First-principles data

amorphous Zr60Si40 by DFT-r2SCAN (remark: a learned potential made the glass) -> density 5.654 g/cm³, mean coordination 11.8, mean bond length 3.017 Å, formation energy -0.624 eV/atom
TaLaNbZrOx glass (Ta:La:Nb:Zr = 39:30:16:15) by r2SCAN+rVV10 (remark: a learned potential made the glass) -> density 6.588 g/cm³, Young's modulus 84.8 GPa, mean coordination of the cations 6.36, mean bond length 2.189 Å, formation energy -3.34 eV/atom
Ta–Cu–Hf–Ti glass (34 at.% Ta, 26 at.% Cu, 24 at.% Hf and 16 at.% Ti) by DFT-r2SCAN (remark: a learned potential made the glass) -> density 12.27 g/cm³, mean coordination 12.4, mean bond length 2.915 Å, formation energy 0.0990 eV/atom
titanium bismuth oxide glass (Bi/(Ti+Bi) = 0.15) by r2SCAN+rVV10 (remark: a learned potential made the glass) -> density 4.857 g/cm³, Young's modulus 110 GPa, mean coordination of the cations 5.75, mean bond length 2.013 Å, formation energy -3.06 eV/atom
Zr–Y–Si glass (64 at.% Zr, 20 at.% Y and 16 at.% Si) by DFT-r2SCAN (remark: a learned potential made the glass) -> density 5.705 g/cm³, mean coordination 12.1, mean bond length 3.214 Å, formation energy -0.176 eV/atom
W–Mo glass (65 at.% W and 35 at.% Mo) by DFT-r2SCAN (remark: a learned potential made the glass) -> density 15.56 g/cm³, mean coordination 12.9, mean bond length 2.889 Å, formation energy 0.388 eV/atom
SiMgAlBOx glass (Si:Mg:Al:B = 45:29:17:9) by r2SCAN+rVV10 (remark: a learned potential made the glass) -> density 2.656 g/cm³, Young's modulus 90.1 GPa, mean coordination of the cations 4.23, mean bond length 1.773 Å, formation energy -2.97 eV/atom
Ag–Ge–Sb–Se glass (15 at.% Ag, 15 at.% Ge, 20 at.% Sb and 50 at.% Se) by r2SCAN+rVV10 (remark: a learned potential made the glass) -> density 5.636 g/cm³, Young's modulus 27.9 GPa, mean coordination 3.41, mean bond length 2.635 Å, formation energy -0.139 eV/atom
TaBiTiOx glass (Ta:Bi:Ti = 50:35:15) by r2SCAN+rVV10 (remark: a learned potential made the glass) -> density 7.854 g/cm³, Young's modulus 81.3 GPa, mean coordination of the cations 5.80, mean bond length 2.095 Å, formation energy -2.62 eV/atom
zinc germanium oxide glass (Ge/(Zn+Ge) = 0.21) by r2SCAN+rVV10 (remark: a learned potential made the glass) -> density 5.240 g/cm³, Young's modulus 84.5 GPa, mean coordination of the cations 4.21, mean bond length 1.940 Å, formation energy -1.62 eV/atom
Ge–As–Te–S glass (25 at.% Ge, 5 at.% As, 25 at.% Te and 45 at.% S) by r2SCAN+rVV10 (remark: a learned potential made the glass) -> density 3.784 g/cm³, Young's modulus 18.2 GPa, mean coordination 2.56, mean bond length 2.371 Å, formation energy -0.155 eV/atom
amorphous Hf64Si30Ti6 oxide by r2SCAN+rVV10 (remark: a learned potential made the glass) -> density 6.840 g/cm³, Young's modulus 116 GPa, mean coordination of the cations 5.51, mean bond length 1.989 Å, formation energy -3.44 eV/atom
Ta–Cu–Hf–Ti glass (40 at.% Ta, 26 at.% Cu, 18 at.% Hf and 16 at.% Ti) by DFT-r2SCAN (remark: a learned potential made the glass) -> density 12.45 g/cm³, mean coordination 12.4, mean bond length 2.901 Å, formation energy 0.104 eV/atom
Si-Al-Y-O-N glass (cation ratio Si:Al:Y = 54:24:22, N/(N+O) = 0.05) by r2SCAN+rVV10 (remark: a learned potential made the glass) -> density 3.158 g/cm³, Young's modulus 89.1 GPa, mean coordination of the cations 4.59, mean bond length 1.883 Å, formation energy -3.11 eV/atom
NiWB glass (atomic ratio Ni:W:B = 50:20:30) by DFT-r2SCAN (remark: a learned potential made the glass) -> density 11.28 g/cm³, mean coordination 11.6, mean bond length 2.416 Å, formation energy -0.0674 eV/atom
amorphous Si6Ge5Te49Se40 by r2SCAN+rVV10 (remark: a learned potential made the glass) -> density 4.929 g/cm³, Young's modulus 16.7 GPa, mean coordination 2.33, mean bond length 2.568 Å, formation energy -0.0175 eV/atom